Calculated properties

ZrAuAl (#187) was studied in HSE06 hybrid DFT, where its elastic-constant Debye temperature TD equals 367.9 K.
Within DFT (PBEsol), SrC2N2Se2 (#15) is found to have an elastic-constant Debye temperature TD of 238.0 K.
Within DFT (PBEsol), AlPS4 (#82) is found to have an elastic-constant Debye temperature TD of 311.0 K.
Within PET-OMat-S (machine-learned potential), CuAgAl2Br8 (#5) is found to have an elastic-constant Debye temperature TD of 103.9 K.
Cs2CaH2F2 (#139) was studied in DFT (PBEsol), where its elastic-constant Debye temperature TD equals 229.7 K.
Within DFT-LDA, Zr2SiN (#166) is found to have an elastic-constant Debye temperature TD of 400.0 K.
Within HISS+SOC, CaSnSeO6 (#149) is found to have an elastic-constant Debye temperature TD of 507.5 K.
Ni2SnSb (#187) was studied in HSE06 hybrid DFT, where its elastic-constant Debye temperature TD equals 314.3 K.
Ba2AuSb (#123) was studied in PET-OMat-S (machine-learned potential), where its elastic-constant Debye temperature TD equals 144.1 K.
Within PET-OMAD-S (machine-learned potential), ordered AlAs0.5Sb0.5 (#31) is found to have an elastic-constant Debye temperature TD of 308.3 K.
NaLiSnO3 (#5) was studied in DFT (PBEsol), where its elastic-constant Debye temperature TD equals 358.0 K.
SrMgSi (#62) was studied in r2SCAN meta-GGA, where its elastic-constant Debye temperature TD equals 380.3 K.
Within DFT (PBEsol), CsNa2Sb (#166) is found to have an elastic-constant Debye temperature TD of 161.7 K.
Within PET-OMat-S (machine-learned potential), Sr2Ag2S2Se (#12) is found to have an elastic-constant Debye temperature TD of 241.5 K.
Within BEEF-vdW, KLaSi2O6 (#225) is found to have an elastic-constant Debye temperature TD of 761.9 K.
WZr3Si3Ge (Pm) was studied in DFT (PBEsol), where its elastic-constant Debye temperature TD equals 422.2 K.
KBeN (Cmce) was studied in DFT (PBEsol), where its elastic-constant Debye temperature TD equals 586.0 K.
Within DFT (PBEsol), ZnLaPtAu (#160) is found to have an elastic-constant Debye temperature TD of 207.9 K.
Within DFT (PBEsol), RbIrTe2 (#164) is found to have an elastic-constant Debye temperature TD of 206.8 K.
ordered Sn0.6Ge0.4 (#44) was studied in GFN1-xTB (tight binding), where its elastic-constant Debye temperature TD equals 195.9 K.
Within DFT (PBEsol), BaMgZn2 (#225) is found to have an elastic-constant Debye temperature TD of 173.6 K.
RhCu5 (#65) was studied in HSE06 hybrid DFT, where its elastic-constant Debye temperature TD equals 323.0 K.
Within DFT (PBEsol), Mg2PbSiAs4 (#82) is found to have an elastic-constant Debye temperature TD of 243.7 K.
Within PET-MAD-S 1.6 (machine-learned potential), In3PAs2 (#44) is found to have an elastic-constant Debye temperature TD of 243.2 K.